DFT results

1. MoGeO4 (space group Cmmm): DFT-PBE (remark: not the ground state) magnetization M 0.19 Bohr magnetons per atom
2. (11$\bar{2}$0) ordered Sc$_{0.5}$Al$_{0.5}$N surface (space group #166), 7.6 Å thin film: DFT-PBEsol surface energy 2.94 J m⁻²